Calculated properties

r2SCAN+U gives MnFeTi2O6 (P1) a V/N of 11 Å³/atom.
DFT-r2SCAN gives tetragonal Sr6In2NF (No. 139) a V/N of 30 Å³/atom.